Simulation summary

Calculations on YAlO3 (space group Imma) with DFT-PBEsol (remark: without LO-TO splitting) yield an ω_max(Γ) of 757 1/cm.
Calculations on BaScSiF (space group P4/nmm, No. 129) ((100) biaxial strain, ε = -1.5%) with HISS (remark: without LO-TO splitting) yield an ω_max(Γ) of 333 1/cm.
Calculations on CaAuHg3 (space group I4mm, No. 107) (fixed CaAuZn3 cell) with DFT-HSE06 (remark: without LO-TO splitting) yield an ω_max(Γ) of 237 1/cm.
With SevenNet-0 (machine-learned potential), we obtain for Zn3Al (space group C2/m) (+2% biaxial strain in the (010) plane, other dimensions held) (remark: without LO-TO splitting) an ω_max(Γ) of 170 1/cm.
With PET-OMat-S (machine-learned potential), we obtain for CuAl (space group Pm-3m, No. 221) ((001) biaxial strain, ε = +0.8%) (remark: without LO-TO splitting) an ω_max(Γ) of 247 1/cm.
Calculations on TaV2Si6 (space group C222) with PET-OMat-S (machine-learned potential) (remark: without LO-TO splitting) yield an ω_max(Γ) of 425 1/cm.
Calculations on YNiAuZn (space group R3m) with DFT-HSE06 (remark: without LO-TO splitting) yield an ω_max(Γ) of 201 1/cm.
With DFT-PBEsol, we obtain for NiSn (space group P63/mmc, No. 194) (-1.5% strain applied along the [0001] axis) (remark: without LO-TO splitting) an ω_max(Γ) of 277 1/cm.
With DFT-r2SCAN, we obtain for CuZnGaSe3 (space group Cm, No. 8) (remark: without LO-TO splitting) an ω_max(Γ) of 263 1/cm.
With DFT-PBEsol, we obtain for L12 Ni3Pd (space group Pm-3m, No. 221) (remark: without LO-TO splitting) an ω_max(Γ) of 276 1/cm.
Calculations on Cs4Sn3PbSb4 (space group P3m1) (-2.4% biaxial strain in the (10-10) plane, other dimensions held) with DFT-PBEsol (remark: without LO-TO splitting) yield an ω_max(Γ) of 164 1/cm.
With EAM (force field), we obtain for L12 PtAu3 (remark: without LO-TO splitting) an ω_max(Γ) of 131 1/cm.